* BaOsFeO₆ in P-31m: hybrid DFT (HSE06) calculated band-gap energy 0.00 eV
* Zr₅TaSiC₃ in P3m1: DFT (LDA) calculated band-gap energy 0.00 eV
* ScAl2CNO in R-3m: hybrid DFT (HSE06) calculated band-gap energy 1.10 eV
* Ga₅AlP₂Sb₄ in C2, -2.4% biaxial strain in the (001) plane: hybrid DFT (HSE06) calculated band-gap energy 1.24 eV
* W3Au in Pm-3n, +0.8% uniaxial strain along [111]: AM05 calculated band-gap energy 0.00 eV
* CsICl₆ in R-3: DD-RSH-CAM calculated band-gap energy 4.43 eV
* Cu₆Sn in R-3m, +2.25% biaxial strain in the (10-10) plane: SOGGA calculated band-gap energy 0.00 eV
* ScIrCoGe in F-43m, at 20 GPa: DFT (r2SCAN) calculated band-gap energy 0.00 eV
* Cs₂PdF₃Br in Amm2: MS2 calculated band-gap energy 2.16 eV
* Pb₅SnZnS₇ in R3m: DFT (r2SCAN) calculated band-gap energy 0.46 eV
* V₁₀NbW in C2/m, Immm order: DFT (r2SCAN) calculated band-gap energy 0.00 eV
* CeNiSi in P6₃/mmc: hybrid DFT (HSE06) calculated band-gap energy 0.36 eV
* PtTi in P2₁3, on the lattice of PtAl: hybrid DFT (HSE06) calculated band-gap energy 0.00 eV
* Hf₄NbMoSe₆Te₆ in P1: PBEsol+DMFT calculated band-gap energy 0.00 eV
* Y2Si2O7 in Fd-3m, +1% uniaxial strain along [110]: BLYP calculated band-gap energy 4.73 eV
* Ag₃P₁₁ in Cm, -4.5% biaxial strain in the (001) plane: hybrid DFT (HSE06) calculated band-gap energy 1.32 eV